Simulation summary

Q: What does r2SCAN+U give for a neutral titanium vacancy (Vac_Ti) in Sr3TiVO7 [I4mm, #107] (at the Ti-rich extreme)?
A: The ΔM_net is 2 Bohr magnetons.

Task: estimate the r2SCAN result for a neutral Sn vacancy in Zn2SnSiP4 [I-4] (Sn-rich) (remark: ends as P on Sn's site beside a vacancy of P).
Answer: ΔM_net 0.0 Bohr magnetons

Q: What does r2SCAN+rVV10 give for a neutral carbon vacancy (VC) in C22H24N4NiO8 [P-1, #2] (Wyckoff position 2i (0.24, 0.18, 0.36), C-rich limit)?
A: The ΔM_net is 0.0 Bohr magnetons.

Q: What does r2SCAN give for a neutral barium vacancy (VBa) in Ba2NF [R-3m, #166] (at the Ba-rich extreme)?
A: The ΔM_net is 0.0 Bohr magnetons.

Q: What does r2SCAN+U give for a neutral oxygen vacancy (Vac_O) in TaVO4 [I4_1md, #109] (O-rich growth, Wyckoff site 8b at x = 0, y = 0.3, z = 0.48)?
A: The ΔM_net is 2 Bohr magnetons.

Task: estimate the r2SCAN+U result for a neutral magnesium vacancy (VMg) in Mg6NiO8 [Fm-3m, #225] (at the Mg-rich extreme).
Answer: ΔM_net 2 Bohr magnetons

Q: What does r2SCAN+U give for a neutral scandium vacancy (VSc) in Sr3ScCrO6 [R-3c, #167] (at the Sc-rich extreme)?
A: The ΔM_net is 1 Bohr magnetons.

Task: estimate the r2SCAN+rVV10 result for a neutral germanium vacancy (VGe) in InGeS3 [P-31m, #162] (at the Ge-rich extreme).
Answer: ΔM_net 0.0 Bohr magnetons